DFT results

WC run on Al2Ag2SSe3 in C2 (remark: doubtful) finished: hole effective mass (harmonic mean over directions) = 0.475 m0